slab model of the monoclinic ZrO2 (-101) surface (P21/c, free-standing, 8 cation layers), adsorbate density 3 HF/35 Å² on each face; r²SCAN+rVV10 (remark: not checked against measurements); average bond length d_avg in cation layer 1 from the surface (mean of both sides of the slab) 2.107 angstrom; average bond length d_avg in cation layer 2 from the surface (mean of both sides of the slab) 2.135 angstrom; average bond length d_avg in cation layer 3 from the surface (mean of both sides of the slab) 2.140 angstrom; average bond length d_avg in cation layer 4 from the surface (mean of both sides of the slab) 2.141 angstrom
Ge–Cl bond cleavage in Ge(OH)3-Cl by H2O in aqueous solution, microsolvated by 3 additional waters, in pure water, associative channel; r²SCAN-D4/SMD//B3LYP-D4 (remark: this method missed its lab check); ΔG(separated reactants → reactant complex) at 25 °C 6.2 kJ/mol; activation free energy from the separated reactants to the first transition state (Ge–O bond formation) at 25 °C 19.6 kJ/mol; ΔG for forming the first intermediate, an adduct, from the separate reactants at 25 °C -0.5 kJ/mol; second-intermediate free energy referenced to the free reactants (adduct, 25 °C) 9.5 kJ/mol; Gibbs free energy of TS3 (Ge-Cl bond cleavage) relative to the separated reactants at 25 °C 17.3 kJ/mol; Gibbs energy ΔG of the post-reactive complex relative to the reactants at infinite separation (25 °C) 0.9 kJ/mol
amorphous InGaZnO4 quenched at 3 K/ps, In atom (with a share of the trapped electrons; neighbours O at 2.06, 2.12, 2.46 and 2.51 Å; nearest metal In at 2.96 Å; 1.78 Å from the defect) at an O vacancy (charge 0; the missing O was bonded to 2 In and 1 Zn; nearest metals In at 1.8 Å, In at 1.9 Å, Zn at 2.0 Å, Ga at 3.0 Å and Zn at 3.4 Å); HSE06 ΔSCF on r²SCAN geometries (remark: not checked against measurements; a learned potential made the glass); core-electron binding energy shift ΔCEBE of In 3d from the In mean in the defect-free film -0.41 eV
conversion of the ring species cyclo[CH2CH2CH2CH2CH2CH2]* to cyclo[CH2CH2CH2CH2CH2CH]* with release of H* onto Ni(111); r²SCAN+rVV10//rev-vdW-DF2 (remark: not checked against measurements); ΔE_rxn (species adsorbed separately) 0.27 eV
theta-Al2O3, V(Al), charge -1, spin 1, on the Al site with 4 O at a mean 1.77 Å, about C2h symmetry, nucleus: Al with 6 O at 1.85 to 2.02 Å, 1.89 Å from the atom with the most spin, mean of 4 alike; PBEsol on HSE06 geometries (remark: the isotropic part lacks core polarization); ²⁷Al Fermi contact coupling A_iso -11.5 MHz; axial hyperfine coupling constant b of ²⁷Al with A∥ = a + 2b 0.51 MHz
gaseous NF3⁻, doublet, much stretched, anion of: nitrogen trifluoride; ωB97X-D3(BJ); ω_1 (harmonic, 6 modes in ascending order) 120 1/cm; ω_2 (harmonic, 6 modes in ascending order) 162 1/cm; ω_3 (harmonic, 6 modes in ascending order) 286 1/cm; ω_4 (harmonic, 6 modes in ascending order) 556 1/cm; ω_5 (harmonic, 6 modes in ascending order) 902 1/cm; ω_6 (harmonic, 6 modes in ascending order) 1029 1/cm
Si in Fd-3m, substitutional Mg on the Si site at the 30° Shockley partial dislocation, Burgers vector 1/6⟨112⟩, line along ⟨110⟩, glide plane (111), core structure: glide set, with its core atoms paired along the line, one defect per 15.4 Å of line; HSE06 on r²SCAN geometries (remark: not checked against measurements); bulk defect level (-1/-2) above Ev 0.81 eV
gas-phase dissociation SiI(NMe2)⁻ → SiI⁻ + NMe2; ωB97M-V//ωB97X-D3(BJ) (remark: not checked against measurements); dissociation energy D_0 3.16 eV
surface dissociation step SiH2CH2CHCH2* + * → SiHCH2CHCH2* + H* on Ni/Si-terminated NiSi(111); harmonic transition-state theory on rev-vdW-DF2 (remark: this method missed its lab check on barriers; the barrier may be too low, as DFT didn't follow the whole path); log10 of the forward rate coefficient in s⁻¹ at 200 °C 8.9; log10 of the forward rate coefficient in s⁻¹ at 300 °C 9.6; log10 of the forward rate coefficient in s⁻¹ at 400 °C 10.1
SiHOC(CH3)(CHC(CH3)(O))* → SiOC(CH3)(CHC(CH3)(O))* + H* on Ru(10-15); harmonic transition-state theory on RPBE//rev-vdW-DF2 (remark: a bond is so stretched that an adsorbate may be little more than its pieces); log10 of the forward rate coefficient in s⁻¹ at 200 °C 10.3; log10 of the forward rate coefficient in s⁻¹ at 300 °C 10.8; log10 of the forward rate coefficient in s⁻¹ at 400 °C 11.1
aqueous-phase Si–O bond scission by HF + H3O⁺ in the SiO2 model cluster SiF3-OSi(OH)2F, associative reaction path, 1 M etchant as a preformed complex, 3 added explicit waters; r²SCAN-D4/SMD//B3LYP-D4 (remark: this method missed its lab check); maximum Gibbs energy rise from the reactants or any minimum to a later transition state at 25 °C 42.5 kJ/mol; decadic logarithm of the Eyring–Polanyi rate per bond in s⁻¹ at 25 °C with the pre-formed etchant complex at 1 mol dm⁻³ 5.3
isolated neutral He–Cd diatomic system, spin-polarized (unrestricted), lowest state found; scalar-relativistic r²SCAN; ⟨S²⟩ at 0.07 Å 2.01; ⟨S²⟩ at 0.1 Å 2.00; ⟨S²⟩ at 0.125 Å 2.00; ⟨S²⟩ at 0.15 Å 2.00; ⟨S²⟩ at 0.2 Å 2.00; ⟨S²⟩ at 0.25 Å 2.00
titanium-doped Hf0.5Zr0.5O2 in the polar Pca2_1 phase, Ti on 12.5% of cation sites, 0 GPa, Hf14Zr14Ti4O64 quasirandom supercell, single configuration; r²SCAN+rVV10; theoretical density 7.864 g/cm³; effective frequency of the polar phonons 287 1/cm
Mo2N in I41/amd, Au on Mo's site, rich limits set by the pure elements or spontaneous vacancies, ignoring other compounds; PBEsol on r²SCAN geometries (remark: not checked against measurements; the host's order may not be its lowest; the perfect host can distort, which makes this less sure; may not be converged with the cell's size); dissolution energy of Au from bulk Au (Mo-rich) 1.60 eV; dissolution energy of Au from bulk Au (N-rich) 1.30 eV
SiC in P6_3mc, slip by 1/3[2-1-10] on the (0001) plane, shuffle set of the 4H polytype, 3% compression perpendicular to the slip plane, energies including the work done against the constant applied stress; r2SCAN meta-GGA; length of the slip vector, b 3.078 angstrom
a bilayer of WSSe (S-W-Se from the bottom) on WSSe (Se-W-S from the bottom) in AbA BcB stacking, sites lettered from the bottom, anions in capitals; rev-vdW-DF2 (remark: not checked against measurements; sensitive to the choice of valence shells); vdW gap d_vdW (atomic plane to atomic plane) 3.009 angstrom
gas-phase reaction BH2Ph → BH2 + Ph; ωB97M-V//PBE0-D3(BJ) (remark: not checked against measurements); reaction enthalpy for bond cleavage at 298 K 511.8 kJ/mol; Gibbs energy change on reaction at 298 K and 1 bar 461 kJ/mol; Gibbs energy change on reaction at 500 K and 1 bar 427 kJ/mol; Gibbs energy change on reaction at 700 K and 1 bar 393 kJ/mol
isolated neutral P–Cr diatomic system, lowest electronic state found, classical scattering, repulsive part of the potential, vs. center-of-mass energy; scalar-relativistic MP2 (remark: not checked against measurements; less sure, as one determinant describes the pair poorly); σMT(E = 100 eV) 3.02 Å²; σMT(E = 300 eV) 1.82 Å²; σMT(E = 1000 eV) 0.865 Å²; σMT(E = 3000 eV) 0.388 Å²
one extra H2O molecule (intact or dissociated into two OH groups) in amorphous In-Ga-Zn-O (In:Ga:Zn = 2:3:1); r2SCAN meta-GGA (remark: a learned potential made the glass; not checked against measurements, and a related check on crystals missed); standard deviation over sites beside voids of the energy as two hydroxyls less that as the whole molecule 0.33 eV
amorphous In-Ga-Zn oxide (In:Ga:Zn = 1:3:2), Zn atom (bonded to 4 O; 3.38 Å from the defect) at an O vacancy (charge 0; the missing O was bonded to 1 In, 1 Ga and 1 Zn; nearest metals Zn at 1.5 Å, Ga at 1.6 Å, In at 2.5 Å, Ga at 3.1 Å and Ga at 3.1 Å); r2SCAN meta-GGA (remark: such values missed their lab check; a learned potential made the glass); zinc-67 quadrupolar coupling C_Q 8.0 MHz; quadrupolar asymmetry parameter ηQ 0.42
the intermediate in the aqueous cleavage of the Si-Ge bond of SiH-Ge at a corner of a ten-atom cage cut from silicon and capped with H, as on a (111) face, with Si elsewhere (a cluster model of SiGe) by OH⁻, 3 further explicit waters, etchant at 1 mol/L, direct path with no adduct; at this point: with the bond broken and a new group on the center; ωB97M-V/SMD//B3LYP-D4; Wiberg bond index of the Si–Ge bond to the leaving group 0.23; q_IAO(central Si) 0.62 e; charge of the departing Ge atom in the intrinsic atomic orbital basis -0.33 e; Wiberg bond index of the newly formed Si–O bond 0.62
MoHCp adsorbed on Mo(111); rev-vdW-DF2 (remark: this method missed its lab check); reaction energy of formation from solid molybdenum, gaseous CH4 and gaseous H2 2.89 eV
EtSH adsorbed on amorphous HfO2 with 6.7 OH per nm², intact molecule, surface coverage 0.84 nm^-2; RPA+rSE@PBEsol//r²SCAN+rVV10 (remark: not checked against measurements; one small patch, and a learned potential made the glass); adsorption energy E_ads (negative = exothermic) -0.98 eV
adsorbed SiFI3 on the Si-terminated (011) surface of MnP-type RhSi (axis convention b < a < c); rev-vdW-DF2 (remark: this method missed its lab check on binding energies; some starts fell apart, so it may be short-lived); ΔG_ads (harmonic approximation, 200 °C, 10 Pa) 0.45 eV; ΔG_ads (harmonic approximation, 300 °C, 10 Pa) 0.72 eV; ΔG_ads (harmonic approximation, 400 °C, 10 Pa) 0.98 eV
anatase TiO2 co-doped with 1 In substituting for Ti and 1 interstitial H per 8 formula units, most stable ordering identified (Cm), optimized at zero stress; r²SCAN+rVV10 (remark: not checked against measurements); mean titanium–ligand distance 1.942 angstrom; min. Ti bond length 1.839 angstrom; ECN of Ti 5.7; largest titanium shift from the ideal position 0.15 angstrom; mean indium–ligand distance 2.117 angstrom; min. In bond length 2.046 angstrom
wurtzite AlN in P63mc, Ti on Al's site next to interstitial H, charge 0, Cs symmetry, local vibrational mode: the 3rd highest of 3; r2SCAN meta-GGA; kinetic energy distribution (KED) fraction for the H atom in the defect 0.94; inclination to the c axis of the motion of the hydrogen atom in the defect 16 deg
the gas-phase dissociative ionization e⁻ + SiClBrI → SiBrI⁺ + Cl + 2 e⁻; r²SCAN-D4//ωB97X-D3(BJ) (remark: not checked against measurements); Eth (thermochemical, 0 K) 11.88 eV
hcp Co in P6_3/mmc, Ge(Co); GGA-PBEsol; m_loc (solute) -0.1 μB; change in total magnetic moment due to the defect -3.4 μB
amorphous SiO2 surface with 4.1 F atoms per nm², butanethiol adsorbed, 1.45 nm² surface unit cell; optB88-vdW//r²SCAN+rVV10 (remark: not checked against measurements; one patch of a glass that a learned potential made; the slab has a lower form); non-dissociative adsorption energy (negative if bound) -0.86 eV
aqueous conversion of [Cu(C2O4)2]³⁻ (distorted T-shaped, singlet, ligand bound by 3 carboxyl O) to [Cu(C2O4)2]³⁻ (tetrahedral, singlet, ligand bound by 4 carboxyl O), ligand, in any protonation state: oxalate; ωB97M-V/SMD//B3LYP-D4 with no outer waters (remark: not checked against measurements); ΔG°(25 °C) -2.6 kJ/mol
Pd at the Cu(111)/β-Si3N4(0001) coincidence interface, one solute atom per 0.50 nm², with Si3N4 strained -0.3% and -0.3% to fit a 9:1 surface-cell match at 0° rotation; RPBE (remark: not checked against measurements; an idealized interface, with no sites tried inside the Si3N4); lowest segregation energy, referenced to a substitutional site in bulk Cu (negative values favour segregation) -0.14 eV
rutile TiO2 with 1 Mg_Ti and 1 V_O per 8-f.u. cell, most stable ordering identified (Cm), optimized at zero stress; r²SCAN+rVV10 (remark: not checked against measurements); ECN of Ti 5.4; largest titanium shift from the ideal position 0.40 angstrom; largest oxygen shift from the ideal position 0.19 angstrom